First-principles data

With r2SCAN on HSE06 geometries, we obtain for Sc on Al's site next to Zr on Al's site in wurtzite AlN in P63mc (charge 0, spin 1/2, about C1 symmetry, nucleus: Al with 4 N at 1.84 to 1.91 Å, 5.35 Å from the atom with the most spin) (remark: the isotropic part lacks core polarization) a ²⁷Al isotropic hyperfine coupling constant of 15.8 MHz and a ²⁷Al anisotropic hyperfine constant b (A∥ = a + 2b) of 0.76 MHz.